DFT results

monoclinic Ag₂SnBiTe₄ (P2/m), silicon-on-bismuth substitution (SiBi), 1/4 substitution by r2SCAN+SOC (remark: doubtful) => DOS near E_F (about ±0.4 eV) 0.313 states/eV per atom